We ran HSE06 on W on S's site beside a vacancy of S in the same plane in free-standing monolayer 2H-WS2 (remark: not checked against measurements) and found that its pair binding energy for neutral pair from neutral constituents (energy cost of separating the pair) is 0.73 eV.
When SiICH3* dissociation into CH3* + SiI* on the silicon-terminated (210) surface of TiSi (b < c < a setting) is calculated with rev-vdW-DF2 (remark: this method missed its lab check), the reaction barrier measured from the adsorbed reactant is 1.19 eV.
When a pair of neutral Li and Xe atoms in vacuum (b = 0 trajectory on the lowest electronic state found, as a function of relative translational energy) is calculated with scalar-relativistic LDA (remark: not checked against measurements), the minimum internuclear distance at a collision energy of 1000 eV is 0.3421 angstrom and the minimum internuclear distance at a collision energy of 3000 eV is 0.2078 angstrom.
We ran LAK ΔSCF on r²SCAN geometries on a Ga atom (neighbours O at 1.87, 1.88, 1.90 and 1.95 Å; nearest metal In at 3.01 Å; 2.47 Å from the defect) at interstitial H (charge +1; as a hydroxyl; nearest metals Ga at 2.5 Å, In at 2.6 Å, In at 2.8 Å, Zn at 2.8 Å and Ga at 2.8 Å) in amorphous-phase InGaZnO4 (remark: not checked against measurements; a learned potential made the glass; without the cell's charged background, about 0.2 eV higher per unit of positive charge) and found that its Ga 2p core-level shift (CLS) from the mean Ga binding energy in the pristine film is 0.66 eV.
We ran HSE06 on interstitial Mg in diamond cubic Si in Fd-3m (in its lowest form at each charge) and found that its principal value of the isotropic elastic dipole tensor, P, for q = +2 and EF = E_VBM (positive = expansive) is 8.4 eV.
When the reaction W(CO)6 → W(CO)5* + CO at a full inhibitor layer of aniline (bound by aniline + OH* → C6H6N* + H2O; 4.5 per nm²) on amorphous Al2O3 with 7.2 OH/nm² (10 Pa gas pressure, 1.11 nm² cell) is calculated with transition-state theory on HSE06-D3(BJ)//r²SCAN+rVV10 (remark: not checked against measurements; from a constrained structure, not a true saddle; one patch of a glass that a learned potential made; the slab has a lower form; with estimated vibrations), the lg(k/s⁻¹) for the reaction starting from the adsorbed state, 250 °C is -61.3.
When CH2NC on Rh(111) is calculated with optB88-vdW//rev-vdW-DF2 (remark: the same calculation in rev-vdW-DF2 missed its lab check), the formation energy taking CH4(g), NH3(g) and H2(g) as reference states is 2.79 eV.
When an O atom (bonded to 3 In; to 4 In without the defect; 2.96 Å from the defect) at an O vacancy holding one H (charge +1; as H on metal; the missing O was bonded to 3 In; nearest metals In at 2.0 Å, In at 2.5 Å, Zn at 2.8 Å, In at 2.9 Å and In at 3.3 Å) in a-InGaZnO (In:Ga:Zn = 4:2:3) is calculated with LAK on r²SCAN geometries (remark: such values missed their lab check; a learned potential made the glass), the oxygen-17 quadrupolar coupling C_Q is -2.97 MHz.